r2SCAN, with independent particles run on Mg4PdGa2 (space group Cmmm) finished: thin-film extinction coefficient (k) at λ = 365 nm = 2.96, n (film, λ = 365 nm) = 1.53
r²SCAN run on ScPtZn (space group Cmcm) finished: formation energy = -1.02 eV per atom